Computed values

1. HfZrMo₄O₁₆ in Pm, #6, (001) biaxial strain, ε = -0.8%: r2SCAN meta-GGA maximum distance from Mo to its first-shell neighbors 1.815 Å, out-of-plane strain ε_⊥ for the (001) orientation 0.596 %
2. Ti₄Mo₃ in C2/m, #12, (100) biaxial strain, ε = +3%: r2SCAN meta-GGA maximum distance from Mo to its first-shell neighbors 2.835 Å, out-of-plane strain ε_⊥ for the (100) orientation -3.293 %
3. beta′-molybdic oxide in P2₁/c, #14, at a pressure of 1.5 GPa: r2SCAN meta-GGA maximum distance from Mo to its first-shell neighbors 2.195 Å, relative change in volume ΔV/V_0 -4.529 %
4. W₂Mo₂Se₃Te₅ in Cm, #8, at a pressure of 2 GPa: r2SCAN+rVV10 maximum distance from Mo to its first-shell neighbors 2.710 Å, relative change in volume ΔV/V_0 -4.353 %
5. β-magnesium molybdate, +4.5% uniaxial deformation along [100]: HSE06 hybrid DFT maximum distance from Mo to its first-shell neighbors 1.847 Å, avg. transverse strain ε_T -1.298 %
6. MoWPt₄Si₆ in Pm, #6, (001) biaxial strain, ε = -2%: r2SCAN meta-GGA maximum distance from Mo to its first-shell neighbors 2.981 Å, out-of-plane strain ε_⊥ for the (001) orientation 1.587 %
7. W5Mo in C2/m, +3.6% biaxial strain in the (100) plane: r2SCAN meta-GGA maximum distance from Mo to its first-shell neighbors 2.792 Å, out-of-plane strain ε_⊥ for the (100) orientation -2.281 %
8. CuNbMo14 in Cmmm, at 8 GPa: r2SCAN meta-GGA maximum distance from Mo to its first-shell neighbors 3.169 Å, relative change in volume ΔV/V_0 -2.882 %
9. Nb₂Mo₅W₅ in P2/c, #13, (001) biaxial strain, ε = +0.5%: r2SCAN meta-GGA maximum distance from Mo to its first-shell neighbors 2.777 Å, out-of-plane strain ε_⊥ for the (001) orientation -0.344 %
10. MoRh₂Pt in Pmm2, #25, +1.5% uniaxial deformation along [010]: r2SCAN meta-GGA maximum distance from Mo to its first-shell neighbors 2.774 Å, avg. transverse strain ε_T -0.452 %
11. Mo₂SnSe₆ in Cm, #8, (001) biaxial strain, ε = -0.8%: r2SCAN+D3(BJ) maximum distance from Mo to its first-shell neighbors 2.588 Å, out-of-plane strain ε_⊥ for the (001) orientation 0.439 %
12. Mo4Ir2PtAg in Pmm2, +0.75% biaxial strain in the (001) plane: r2SCAN meta-GGA maximum distance from Mo to its first-shell neighbors 2.871 Å, out-of-plane strain ε_⊥ for the (001) orientation -0.521 %
13. Ta₄Mo₃ in C2/m, #12, (001) biaxial strain, ε = +0.5%: r2SCAN meta-GGA maximum distance from Mo to its first-shell neighbors 2.851 Å, out-of-plane strain ε_⊥ for the (001) orientation -0.438 %
14. MoNbAs₃ in C2/m, #12, (100) biaxial strain, ε = -2.4%: r2SCAN meta-GGA maximum distance from Mo to its first-shell neighbors 2.618 Å, out-of-plane strain ε_⊥ for the (100) orientation 1.021 %
15. WMoSSe₃ in Pm, #6, +1.6% uniaxial deformation along [010]: r2SCAN+D3(BJ) maximum distance from Mo to its first-shell neighbors 2.537 Å, avg. transverse strain ε_T -0.297 %
16. SrV₂MoO₈ in C2/m, #12, (010) biaxial strain, ε = -1.5%: r2SCAN meta-GGA maximum distance from Mo to its first-shell neighbors 1.982 Å, out-of-plane strain ε_⊥ for the (010) orientation 1.609 %